Computed values

Calculations on the (100) surface of Mg2HgZnSe4 [I-42m] (8.9 Å film) with DFT-r2SCAN yield an ionisation energy of 5.82 eV.
With DFT-r2SCAN, we obtain for Sr2SnO2S2 (010) [C2/m, No. 12] (3.8 Å slab) an ionisation energy of 6.63 eV.